Simulation summary

## Be1 Mg1 Sc2 in Fm-3m, No. 225
DFT-r2SCAN results
D_calc: 2.64 g/cc
formation energy with respect to competing phases: 138 meV/atom
cohesive energy per atom: 3.33 eV atom⁻¹
Fermi-level density of states: 0.88 per eV per atom

## Li3Gd2NiSn2 in Pn-3m
DFT-r2SCAN results
D_calc: 7.02 g/cc
formation energy with respect to competing phases: 96 meV/atom
cohesive energy per atom: 3.49 eV atom⁻¹
Fermi-level density of states: 0.28 per eV per atom

## Mn1 Se2 V1 in P4/mmm, No. 123
DFT-r2SCAN results
D_calc: 5.65 g/cc
formation energy with respect to competing phases: 76 meV/atom
cohesive energy per atom: 4.16 eV atom⁻¹

## Mn1 Na4 Ni3 O8 in R-3m, No. 166
PBE+U results
D_calc: 4.42 g/cc
Fermi-level density of states: 0.46 per eV per atom

## InI in Fm-3m
DFT-r2SCAN results
D_calc: 4.73 g/cc
cohesive energy per atom: 2.33 eV atom⁻¹
experiment: InI (Cmcm): cohesive energy 2.35 eV per atom; InI (phase not stated): density 5.32 g/cm³ (orthorhombic)

## Cl3 Ra1 Tl1 in Pnma, No. 62
DFT-r2SCAN results
D_calc: 5.20 g/cc
formation energy with respect to competing phases: 49 meV/atom
cohesive energy per atom: 3.65 eV atom⁻¹

## lutetium cobaltite perovskite
r2SCAN+U results
D_calc: 9.41 g/cc

## Ce2 Mg1 Ni2 in P4/mbm, No. 127
DFT-r2SCAN results
D_calc: 6.88 g/cc
formation energy with respect to competing phases: 64 meV/atom
cohesive energy per atom: 4.04 eV atom⁻¹
Fermi-level density of states: 1.28 per eV per atom

## Ba2BiTaO6 in R-3
DFT-r2SCAN results
D_calc: 8.00 g/cc
formation energy with respect to competing phases: 10 meV/atom
cohesive energy per atom: 5.91 eV atom⁻¹

## Li4 Ni9 Si3 in R32, No. 155
DFT-r2SCAN results
D_calc: 6.22 g/cc
formation energy with respect to competing phases: 107 meV/atom
cohesive energy per atom: 4.14 eV atom⁻¹
Fermi-level density of states: 0.40 per eV per atom

## CePt2Al3 in P6/mmm
DFT-r2SCAN results
D_calc: 9.37 g/cc
formation energy with respect to competing phases: 56 meV/atom
cohesive energy per atom: 5.40 eV atom⁻¹
Fermi-level density of states: 0.60 per eV per atom

## La2Y4Se9S2 in Pm, no spin
DFT-r2SCAN results
D_calc: 5.62 g/cc
cohesive energy per atom: 5.09 eV atom⁻¹

## double perovskite Sr2AlTaO6 in Fm-3m, no spin
DFT-PBE results
D_calc: 6.57 g/cc
cohesive energy per atom: 6.41 eV atom⁻¹

## Ba10 O1 in P-4, No. 81
DFT-r2SCAN results
D_calc: 3.27 g/cc
cohesive energy per atom: 2.61 eV atom⁻¹
Fermi-level density of states: 0.96 per eV per atom

## NbPb7Se2 in P3m1
DFT-r2SCAN results
D_calc: 9.90 g/cc
formation energy with respect to competing phases: 14 meV/atom
cohesive energy per atom: 3.44 eV atom⁻¹
Fermi-level density of states: 0.48 per eV per atom

## ReTcTe4 in P-1
r2SCAN+rVV10 results
D_calc: 8.56 g/cc
cohesive energy per atom: 4.31 eV atom⁻¹